DFT results

According to HSE06, KTlInTiCl6 [R3] (+2% biaxial strain in the (11-20) plane) has a net magnetic moment μ of 0.10 μB per atom.